Simulation summary

Compound; Space group; System; Method; Result
Bi2Se3; P-3m1; -; r2SCAN+rVV10; "E_exfol 17.0 meV Å⁻²; energy of exfoliation 50 meV/atom; exfoliation energy relative to a lower-energy bulk stacking 18.5 meV Å⁻²"
B2CRh2Tb; I4/mmm; (001) facet, top layer B, then 2 Rh; r²SCAN; workfunction 5.57 eV